Calculated properties

DD-RSH-CAM run on Zr2ON2 (space group P1), Al on Zr's site, site 1a at 0.79 0.32 0.04 finished: (0/−) thermodynamic transition level above the valence band edge = 0.86 eV, (0/−) thermodynamic transition level below the conduction band edge = 2.08 eV
r2SCAN with HSE06 band edges run on GaN (gallium nitride), Se replacing N (remark: further charges may be stable) finished: (+/0) thermodynamic transition level above the valence band edge = 3.17 eV, (+/0) thermodynamic transition level below the conduction band edge = 0.03 eV
DD-RSH-CAM run on BaAgAs (space group P63/mmc), La replacing Ba finished: (+/0) thermodynamic transition level above the valence band edge = 0.70 eV, (+/0) thermodynamic transition level below the conduction band edge = 0.00 eV
DFT-HSE06 run on CaLaAgTe3 (space group P21/m), La-on-Ca antisite finished: (+/0) thermodynamic transition level above the valence band edge = 1.23 eV, (+/0) thermodynamic transition level below the conduction band edge = 0.03 eV
r2SCAN with HSE06 band edges run on SrCuScSe2S (space group Cmcm), La replacing Sr (remark: further charges may be stable) finished: (+/0) thermodynamic transition level above the valence band edge = 1.59 eV, (+/0) thermodynamic transition level below the conduction band edge = 0.03 eV
DD-RSH-CAM run on Mg2ZnS3 (space group Cc), interstitial H finished: (+/−) thermodynamic transition level above the valence band edge = 3.01 eV, (+/−) thermodynamic transition level below the conduction band edge = 2.04 eV
r2SCAN with HSE06 band edges run on Mg2C3 (magnesium sesquicarbide) (space group C2/m), P replacing C, 4i site at (0.2, 0, 0.24) (remark: further charges may be stable) finished: (+/−) thermodynamic transition level above the valence band edge = 1.29 eV, (+/−) thermodynamic transition level below the conduction band edge = 1.01 eV
DD-RSH-CAM run on BaSe3 (barium triselenide) (space group P-421m), F replacing Se, Wyckoff position 4e at (0.19, 0.69, 0.48) finished: (+/0) thermodynamic transition level above the valence band edge = 0.69 eV, (+/0) thermodynamic transition level below the conduction band edge = 1.46 eV, (0/−) thermodynamic transition level above the valence band edge = 0.88 eV, (0/−) thermodynamic transition level below the conduction band edge = 1.27 eV
DFT-HSE06 run on Sr2TaN3 (space group Cmc21), N self-interstitial finished: (+/0) thermodynamic transition level above the valence band edge = 0.00 eV, (+/0) thermodynamic transition level below the conduction band edge = 3.28 eV, (0/−) thermodynamic transition level above the valence band edge = 2.04 eV, (0/−) thermodynamic transition level below the conduction band edge = 1.24 eV
r2SCAN with HSE06 band edges run on BaAuSF (space group Cmme), O replacing F finished: (0/−) thermodynamic transition level above the valence band edge = 0.05 eV, (0/−) thermodynamic transition level below the conduction band edge = 2.31 eV
r2SCAN with HSE06 band edges run on stannite-type CuZn2InSe4, interstitial H (remark: further charges may be stable) finished: (+/−) thermodynamic transition level above the valence band edge = 1.23 eV, (+/−) thermodynamic transition level below the conduction band edge = 0.21 eV
DD-RSH-CAM run on C14H12Ag2N8S2 (space group Aea2), C vacancy finished: (+/0) thermodynamic transition level above the valence band edge = 0.81 eV, (+/0) thermodynamic transition level below the conduction band edge = 3.37 eV
r2SCAN with HSE06 band edges run on CuInHfS4 (space group Imma), interstitial H finished: (+/−) thermodynamic transition level above the valence band edge = 1.15 eV, (+/−) thermodynamic transition level below the conduction band edge = 0.15 eV
DFT-HSE06 run on Bi2(SeO3)2(SeO4) (space group C2/c), N on O's site, site 8f at 0.21 0.4 0.02 finished: (3+/2+) thermodynamic transition level above the valence band edge = 1.44 eV, (3+/2+) thermodynamic transition level below the conduction band edge = 3.55 eV
DFT-HSE06 run on InSb2S4Cl (space group C2/m), Te replacing Sb, 4i site at (0.2, 0, 0.1) finished: (+/−) thermodynamic transition level above the valence band edge = 1.52 eV, (+/−) thermodynamic transition level below the conduction band edge = 0.68 eV
r2SCAN with HSE06 band edges run on perovskite calcium hafnium sulfide, Ca self-interstitial (remark: further charges may be stable) finished: (2+/+) thermodynamic transition level above the valence band edge = 2.32 eV, (2+/+) thermodynamic transition level below the conduction band edge = 0.02 eV, (+/0) thermodynamic transition level above the valence band edge = 2.33 eV, (+/0) thermodynamic transition level below the conduction band edge = 0.01 eV